When an F atom (bonded to Mo, and to Ga of the surface; F-Mo 2.11 Å, F-surface Ga 2.04 Å; one of 2 alike) of intact adsorbed MoF6 on bare GaN (10-10) substrate (surface concentration Γ = 1.01 nm⁻²) is calculated with PBEsol ΔSCF on r²SCAN+rVV10 geometries (remark: its lab check passed, but had no case like this), the binding energy Eb of the fluorine 1s level with respect to the vacuum level of the surface without adsorbates (calibrated to one measured line) is 689.54 eV. When an O atom (bonded to 2 Si at 1.64 Å with an angle of 166°; 2.2 Å from the defect's centre; 0.4 Å into the amorphous Si4O5N2 from the interface) at an N vacancy (charge 0; spin moment 1 μB; 0.4 Å into the amorphous Si4O5N2 from the interface) in a stack of Si4O5N2 on Si(001) is calculated with hybrid DFT (HSE06) (remark: one small model of the interface), the ground-state IAO charge of O is -0.89 e. When a C atom (in C4H10NSi; bonded to 2 H, N and C; one of 2 alike) of reacted SiH3(NEt2) (split into C4H10NSi (on Rh) and 3 × H (on Rh)) on Rh(111) (clean surface) (surface concentration Γ = 1.01 nm⁻²) is calculated with RPBE ΔSCF on r²SCAN+rVV10 geometries (remark: its lab check passed, but had no case like this; other products may be lower; the hole is probably overscreened in this small cell), the C 1s binding energy (referenced to the Fermi level, calibrated to one measured line) is 285.67 eV. We ran dielectric-dependent range-separated hybrid r²SCAN on Se_S + V_S (same atomic plane) in a free-standing 2H-WS2 ML (remark: such values missed their lab check) and found that its charge-state transition level (0/-1) referenced to the VBM is 2.27 eV, its charge-state transition level (0/-1) under the CBM is 0.66 eV and its (0/-1) charge transition level relative to the vacuum level is -4.16 eV. We ran DFT (r2SCAN) on the recoil ejection of TiCl2 from the surface of TiN(100) with each replaced N exchanged for 3 Cl, 2.8 per nm², starting from the bare surface (TiCl2 with its shared ligands kicked outward normal to the surface, its Ti bonded to 3 surface N atoms and its Cl atoms making 5 bonds to surface Ti, Ti 2.69 Å under the uppermost atom, 0.71 nm², 0 K) (remark: not checked against measurements) and found that its ΔE for removal of neutral TiCl2 to infinity (all atoms frozen) is 9.08 eV. We ran G0W0@ωB97X-D3(BJ)//ωB97X-D3(BJ) on gaseous GaMe(nBu) (name: butyl(methyl)gallium) (remark: not checked against measurements) and found that its vertical ionization energy from occupied level 13 (counted from the HOMO, degenerate levels as one) is 21.7 eV, its vertical ionization energy from occupied level 14 (counted from the HOMO, degenerate levels as one) is 23.0 eV, its vertical ionization energy from occupied level 15 (counted from the HOMO, degenerate levels as one) is 25.3 eV and its vertical ionization energy from occupied level 16 (counted from the HOMO, degenerate levels as one) is 25.3 eV. When the reaction Si-O + HCl → Si-Cl + H-O of one molecule with one Si-O bond in MgSiO3 glass (local environment of one typical 1.62 Å bond: 4 O around the attacked Si, 1 Si and 2 Mg around the leaving O, whose remaining bonds make 97° and 129° with that bond) is calculated with rev-vdW-DF2 on r²SCAN+rVV10 geometries (remark: the same calculation in r2SCAN+rVV10 missed its lab check on reaction energies; a learned potential made the glass; other bonds change too; the search is unsure in glasses with a metal; the molecule splits at another bond first), the energy of the product minus that of the free molecule plus the empty glass is 2.37 eV. When Ru_Sc at the Σ11 (113)[1-10] symmetric tilt boundary in L1_2-ordered Al3Sc (one segregated atom for every 1.11 nm² of boundary) is calculated with DFT (PBEsol) (remark: not checked against measurements), the change in Griffith work of interfacial separation per solute atom (Rice-Wang, negative if embrittling), solute at the energetically preferred site on either fracture surface is -0.04 eV.